[HSE06 with spin–orbit coupling] half-Heusler GeNiZr: Seebeck coefficient S (undoped, DOS scattering, 600 K) = -355 μV K⁻¹, Seebeck coefficient S (undoped, DOS scattering, 900 K) = -260 μV K⁻¹
[r²SCAN with spin–orbit coupling] stannite copper cadmium germanium selenide (I4̄2m) (remark: The undoped crystal's own electrons and holes change the coefficient by 10 μV/K or more up to 10¹⁹ per cm³ at 300 K, up to 10¹⁹ at 600 K and up to 10²⁰ at 900 K, and the second set's often at heavier doping and lower temperature too. Those values, of which some even have their sign reversed, hang on the gap, and on giving electrons and holes the same relaxation time. r2SCAN usually makes a gap too narrow. HSE06 gives these bands a gap of 0.82 eV): Seebeck coefficient S (undoped, DOS scattering, 300 K) = -129 μV K⁻¹, Seebeck coefficient S (undoped, DOS scattering, 600 K) = -65 μV K⁻¹, Seebeck coefficient S (undoped, DOS scattering, 900 K) = -47 μV K⁻¹
[r²SCAN with spin–orbit coupling] gold monosulfide (C2/m) (remark: The undoped crystal's own electrons and holes change the coefficient by 10 μV/K or more up to 10¹⁸ per cm³ at 600 K and up to 10¹⁹ at 900 K, and the second set's often at heavier doping and lower temperature too. Those values, of which some even have their sign reversed, hang on the gap, and on giving electrons and holes the same relaxation time. r2SCAN usually makes a gap too narrow. HSE06 gives these bands a gap of 1.00 eV): Seebeck coefficient S (undoped, DOS scattering, 300 K) = -643 μV K⁻¹, Seebeck coefficient S (undoped, DOS scattering, 600 K) = -390 μV K⁻¹, Seebeck coefficient S (undoped, DOS scattering, 900 K) = -291 μV K⁻¹
[HSE06 with spin–orbit coupling] TiFeRhAl (F-43m): Seebeck coefficient S (undoped, DOS scattering, 900 K) = 671 μV K⁻¹